First-principles data

a-Be<sub>0.9</sub>Hf<sub>0.1</sub>O<sub>1.1</sub>/Si
functional: r2SCAN
remark: a learned potential made the glass; this method failed its lab check
dielectric layer mass density: 3.712 g/cm^3
relative permittivity of the insulating film at optical frequencies: 2.912